{"compound": "amorphous InGaZnO4 of low density (5.24 g/cm³)", "system": "O atom (bonded to 1 In, 1 Ga and 1 Zn; 3.39 Å from the defect) at an O vacancy (charge 0; the missing O was bonded to 1 In and 2 Zn; nearest metals Zn at 1.6 Å, In at 1.8 Å, Zn at 2.1 Å, Zn at 3.8 Å and In at 4.0 Å)", "method": "HSE06 on r2SCAN geometries", "remark": "such values missed their lab check; a learned potential made the glass", "quadrupole coupling C_Q of ¹⁷O [MHz]": 5.07}
{"compound": "amorphous In-Ga-Zn-O (In:Ga:Zn = 2:1:2)", "system": "O atom (bonded to 2 In and 1 Zn; 3.93 Å from the defect) at interstitial H (charge -1; as H on metal; nearest metals Zn at 1.5 Å, Zn at 1.9 Å, Zn at 2.3 Å, In at 2.7 Å and Zn at 3.3 Å)", "method": "LAK on r2SCAN geometries", "remark": "such values missed their lab check; a learned potential made the glass; usually not the lowest form at this charge; includes a lasting rearrangement of the glass; the sign means little, as η is near 1", "quadrupole coupling C_Q of ¹⁷O [MHz]": 4.19}
{"compound": "amorphous In-Ga-Zn-O (In:Ga:Zn = 1:3:6)", "system": "O atom (bonded to 1 In, 1 Ga and 2 Zn at 1.85 to 2.12 Å), defect-free, melt-quenched sample 2", "method": "DFT (r2SCAN)", "remark": "such values missed their lab check; a learned potential made the glass", "quadrupole coupling C_Q of ¹⁷O [MHz]": 2.24, "field-gradient asymmetry η": 0.84}
{"compound": "amorphous In-Ga-Zn-O (In:Ga:Zn = 10:1:1)", "system": "O atom (neighbours In at 2.13 Å (which has 5 O), In at 2.16 Å (5 O), In at 2.28 Å (6 O), In at 2.42 Å (5 O); 2.72 Å from the defect) at an O vacancy (charge 0; the missing O was bonded to 4 In; nearest metals In at 1.9 Å, In at 2.1 Å, In at 2.3 Å, In at 2.3 Å and In at 3.4 Å)", "method": "LAK on r2SCAN geometries", "remark": "such values missed their lab check; a learned potential made the glass", "quadrupole coupling C_Q of ¹⁷O [MHz]": 1.68, "field-gradient asymmetry η": 0.81}
{"compound": "amorphous In-Ga-Zn oxide (In:Ga:Zn = 5:1:6)", "system": "O atom (bonded to 2 In and 2 Zn; 3.77 Å from the defect) at interstitial H (charge -1; as a hydroxyl; nearest metals In at 2.5 Å, In at 2.6 Å, Zn at 2.6 Å, Zn at 2.7 Å and In at 2.9 Å)", "method": "HSE06 on r2SCAN geometries", "remark": "such values missed their lab check; a learned potential made the glass; it may ionize in a larger cell; metals trap two of the electrons, and in HSE06 such forms are almost never as stable as charge +1; includes a lasting rearrangement of the glass", "quadrupole coupling C_Q of ¹⁷O [MHz]": 3.33}
{"compound": "amorphous form of In2O3", "system": "O atom (bonded to 3 In; to 4 In without the defect; 3.07 Å from the defect) at an O vacancy holding one H (charge -1; as H on metal; the missing O was bonded to 3 In; nearest metals In at 2.1 Å, In at 2.4 Å, In at 2.5 Å, In at 3.2 Å and In at 3.6 Å)", "method": "HSE06 on r2SCAN geometries", "remark": "such values missed their lab check; a learned potential made the glass; it may ionize in a larger cell; metals trap two of the electrons, and in HSE06 such forms are almost never as stable as charge +1; includes a lasting rearrangement of the glass", "quadrupole coupling C_Q of ¹⁷O [MHz]": 5.80}
{"compound": "amorphous In-Ga-Zn oxide (In:Ga:Zn = 4:2:3)", "system": "O atom (bonded to 3 In and 1 Ga at 2.12 to 2.29 Å), defect-free, quenched sample 3", "method": "DFT (r2SCAN)", "remark": "such values missed their lab check; a learned potential made the glass", "quadrupole coupling C_Q of ¹⁷O [MHz]": 2.18, "field-gradient asymmetry η": 0.41}
{"compound": "amorphous In-Zn mixed oxide with a molar In-to-Zn ratio of 1:2", "system": "O atom (bonded to 2 In and 2 Zn; 3.93 Å from the defect) at interstitial H (charge +1; as a hydroxyl; nearest metals Zn at 2.5 Å, In at 2.5 Å, In at 2.7 Å, In at 2.7 Å and In at 2.8 Å)", "method": "LAK on r2SCAN geometries", "remark": "such values missed their lab check; a learned potential made the glass", "quadrupole coupling C_Q of ¹⁷O [MHz]": -1.80}
{"compound": "amorphous In-Ga-Zn oxide (In:Ga:Zn = 3:1:1)", "system": "O atom (bonded to 3 In and 1 Ga at 1.94 to 2.30 Å), defect-free, quenched sample 2", "method": "HSE06 on r2SCAN geometries", "remark": "such values missed their lab check; a learned potential made the glass", "quadrupole coupling C_Q of ¹⁷O [MHz]": 2.17}
{"compound": "amorphous In-Zn mixed oxide with a molar In-to-Zn ratio of 1:3", "system": "O atom (bonded to 1 In and 3 Zn; 2.90 Å from the defect) at interstitial H (charge -1; as H on metal; nearest metals Zn at 1.6 Å, Zn at 1.9 Å, In at 2.7 Å, Zn at 2.9 Å and Zn at 2.9 Å)", "method": "LAK on r2SCAN geometries", "remark": "such values missed their lab check; a learned potential made the glass; usually not the lowest form at this charge; includes a lasting rearrangement of the glass", "quadrupole coupling C_Q of ¹⁷O [MHz]": 2.42}
{"compound": "amorphous In-Ga-Zn-O (In:Ga:Zn = 1:3:2)", "system": "O atom (bonded to 1 In, 1 Ga and 1 Zn; 3.80 Å from the defect) at an O vacancy holding one H (charge +1; as H on metal; the missing O was bonded to 2 Ga and 1 Zn; nearest metals Ga at 1.7 Å, Zn at 1.9 Å, Ga at 2.1 Å, Ga at 2.9 Å and In at 3.5 Å)", "method": "DFT (r2SCAN)", "remark": "such values missed their lab check; a learned potential made the glass", "quadrupole coupling C_Q of ¹⁷O [MHz]": 4.35, "field-gradient asymmetry η": 0.73}